Calculated properties

r²SCAN gives Zr₂CuGe₄ (Cmcm) a C_abs/V of a small sphere in water (400–700 nm) of 11 μm²/μm³ and a C_abs/V of a small sphere in water (700–1350 nm) of 4.0 μm²/μm³.